Simulation summary

* (2/3 ML I + 1/3 ML F)/Si(111) under an applied strain of −2%: PBEsol grafting energy -0.647 eV per site